Computed values

Within PBE, a (010)-oriented surface of W2Mo [Cmmm, No. 65] (14.3 Å slab) is found to have an electron work function of 3.98 eV.